Computed values

Calculations on F⁻-mediated splitting of SiF3-OSiH3 (SiO2 model cluster) at its Si–O bond under aqueous conditions (6 further explicit waters, etchant at 1 mol/L, associative path) with ωB97M-V/SMD//B3LYP-D4 (remark: this method missed its lab check) yield an electronic energy of INT4 (adduct) relative to the separated reactants of -87.9 kJ mol⁻¹, a ΔE_el(TS5, Si–O cleavage) vs. separated reactants of -79.0 kJ mol⁻¹ and an electronic energy of the post-reaction complex with respect to the separated reactants of -91.3 kJ mol⁻¹.